Simulation summary

Task: estimate the CHGNet 0.3.0 (machine-learned potential) result for Co<sub>4</sub>GaGe<sub>3</sub> in No. 146 (+2% biaxial strain in the (11-20) plane).
Answer: total energy per atom referenced to zero strain 5.060 meV atom⁻¹ and avg. in-plane stress (+ = tension) 3.121 GPa